HSE predicts that Si_{i} migration in A-type lanthanum oxide (path: the lowest for long-range travel within one plane, charge 0) (remark: a rival form or path lies close; not checked against measurements) has a lowest eigenvalue of the saddle-point elastic dipole tensor relative to the orientation-averaged ground state (positive for lattice expansion) of -9.5 eV, an intermediate principal value of the saddle-point elastic dipole tensor relative to the orientation-averaged ground state (positive = expansive) of 1.3 eV and a largest principal value of the saddle-point elastic dipole tensor relative to the orientationally averaged ground-state dipole tensor (positive for lattice expansion) of 10.8 eV.

HSE predicts that Ag_{i} migration in CuAu-I ordered InGaAs2 (an ordered alloy, path: the lowest for long-range travel, charge +1) (remark: a rival form or path lies close; not checked against measurements) has a lowest eigenvalue of the saddle-point elastic dipole tensor relative to the orientation-averaged ground state (positive for lattice expansion) of -0.8 eV, an intermediate principal value of the saddle-point elastic dipole tensor relative to the orientation-averaged ground state (positive = expansive) of 1.7 eV and a largest principal value of the saddle-point elastic dipole tensor relative to the orientationally averaged ground-state dipole tensor (positive for lattice expansion) of 3.1 eV.